Computed values

Task: estimate the ωB97M-V without VV10//ωB97X-D3(BJ) result for gaseous SiHBr3 (name: tribromosilane).
Answer: dipole moment 0.65 D and electronic contribution to the mean static polarizability 13.2 Å³

Q: What does DFT-r2SCAN give for O_i diffusion in gold dialuminide [#225] (at the top of the highest barrier on the 3D diffusion pathway, 3 Al neighboring O)?
A: The shortest O-Al interatomic distance is 1.77 Å, the distance from O to the nearest ideal Al lattice site is 1.44 Å and the jump length of O is 1.07 Å.

Q: What does rev-vdW-DF2//r²SCAN+rVV10 give for the reaction Cl* + H* → HCl(g) (recombinative desorption) at neighbouring atoms of two dimers in one row (Si-Cl and Si-H) on hydrogen-covered Si(001)-(2×1) surface, apart from the reaction site, with one gallium atom directly underneath that site (in-plane supercell area 2.36 nm²) (remark: not checked against measurements)?
A: The reaction energy with products at infinite separation is 2.35 eV.

Q: What does rev-vdW-DF2 give for the reaction SiH4* → SiH3* + H* on Rh(111) precovered with 4.0 Cl per nm² (1.01 nm² cell) (remark: this method missed its lab check on clean surfaces' barriers; any barrier to entering the layer is left out; no saddle was found on the path; further bonds break past the saddle)?
A: The top of the proposed energy profile, with the gas-phase reactant as the zero of energy is -0.41 eV.

Q: What does PBEsol on r²SCAN geometries give for molybdenum in place of an copper atom in amorphous Cu50Ta50 (unweighted average over sites) (remark: the same calculation in r2SCAN missed its lab check; a learned potential made the glass; only 1 site gave a value; sites were chosen for an easy hop of the host's atom)?
A: The ΔEa vs Cu self-diffusion, vacancy hop (barrier difference − binding) is 0.04 eV.

Q: What does DFT-PBEsol give for Sn-doped tetragonal Hf0.5Zr0.5O2 (P42/nmc) with 12.5% of the cation sites substituted (stress-free, Hf14Zr14Sn4O64 SQS supercell, one configuration) (remark: the same calculation in r2SCAN+rVV10 missed its lab check)?
A: The one third of the trace of the static dielectric tensor at fixed strain is 52.2, the lowest principal low-frequency permittivity at constant strain, electronic plus ionic is 18.8, the ε2^S (static, ε1^S ≤ ε2^S ≤ ε3^S, principal values) is 62.7 and the largest principal static dielectric constant at fixed strain is 75.0.

Task: estimate the HSE06-D3(BJ)//r²SCAN+rVV10 result for the reaction O-[C3H7Cl2Si]* + MoCl5 → O-MoCl4* + [C3H7Cl2Si]Cl at a full inhibitor layer of trichloro(propyl)silane (bound by Si(nPr)Cl3 + H* → SiC3H7Cl2* + HCl; 2.7 per nm²), less one molecule per cell, on a-Al2O3 (7.2 OH/nm²) (in-plane cell area 1.11 nm²) (remark: not checked against measurements; an unconfirmed saddle; one patch of a glass that a learned potential made; the slab has a lower form).
Answer: transition-state energy relative to the separated reactants 0.14 eV and activation energy from the adsorbed state 1.68 eV

Task: estimate the B2GP-PLYP-D3(BJ)//ωB97X-D3(BJ) result for gaseous acnac (name: the neutral radical of the 4-methylamino-3-penten-2-onato ligand).
Answer: adiabatic EA 2.40 eV

Task: estimate the DFT-HSE06 result for t-HfO2 (space group P42/nmc) co-doped with 3.12% La and 3.12% Gd on cation sites plus 1.56% compensating V_O per O site (stress-free, Hf30LaGdO63 SQS supercell, one configuration) (remark: the same calculation in r2SCAN+rVV10 missed its lab check; the tetragonal cell is distorted, and is tetragonal only on average).
Answer: one third of the trace of the static dielectric tensor at fixed strain 30.0, lowest principal low-frequency permittivity at constant strain, electronic plus ionic 21.3, ε2^S (static, ε1^S ≤ ε2^S ≤ ε3^S, principal values) 30.2 and largest principal static dielectric constant at fixed strain 38.3

Q: What does DFT-r2SCAN give for an O atom (bonded to 3 In and 1 Zn; 3.04 Å from the defect) at interstitial H (charge +1; as a hydroxyl; nearest metals Zn at 2.3 Å, In at 2.4 Å, Ga at 2.5 Å, Zn at 2.7 Å and In at 3.0 Å) in amorphous multicomponent oxide with In, Ga and Zn cations in a mole ratio of 4:2:3 (remark: such values missed their lab check; a learned potential made the glass; includes a lasting rearrangement of the glass)?
A: The ¹⁷O QCC (C_Q) is 4.23 MHz and the ηQ is 0.44.

Task: estimate the DFT-r2SCAN result for Ir self-diffusion along the coherent interface of Ir(111) with Ru(0001) (coincidence lattice with 1:1 surface cells, θ = 0°, ε(Ru) = 0.5%, 0.5%) (remark: this method missed its lab check; an idealized interface).
Answer: energy barrier for iridium-vacancy migration parallel to [-101] 2.60 eV and energy barrier for iridium-vacancy migration parallel to [1-21] 2.60 eV

Task: estimate the PBE0-D3(BJ)//ωB97X-D3(BJ) result for the gas-phase dissociation SiCl3(StBu) → SiCl2(StBu) + Cl (remark: not checked against measurements).
Answer: energy required to break the bond at T = 0 K 4.48 eV